Computed values

According to optB88-vdW//rev-vdW-DF2, CH3C(CH)(CH3)NH2 on Ru(0001) (remark: the same calculation in rev-vdW-DF2 missed its lab check) has a formation energy relative to CH4(g), NH3(g) and H2(g) of 1.82 eV.
According to rev-vdW-DF2, CH3N(C)CH2 on Mo(110) (remark: this method missed its lab check) has a formation energy relative to CH4(g), NH3(g) and H2(g) of 2.27 eV.
According to optB88-vdW//rev-vdW-DF2, RhCl adsorbed on Rh(111) precovered with 6.0 CO per nm² (1.01 nm² cell) (remark: the same calculation in rev-vdW-DF2 missed its lab check on clean surfaces) has a formation energy E_f with respect to solid rhodium and gaseous HCl and H2 of -0.02 eV and an E_ads − E_ads(clean surface), positive if weaker of -0.14 eV.
At the DD-PBE0 level, interstitial oxygen in amorphous InGaZnO4 (at a site where it rests at charge 0 as a peroxide ion, with O bonded to In at 2.22 Å, and O bonded to Ga at 1.92 Å, Ga at 2.08 Å, In at 2.39 Å, Fermi level at the conduction band minimum, against ½O2) (remark: a learned potential made the glass; not checked against measurements, and a related check on crystals missed; a single hole may be bound too weakly; one site in one model; includes a lasting rearrangement of the glass) shows a ΔEf (charge -1) of -0.15 eV.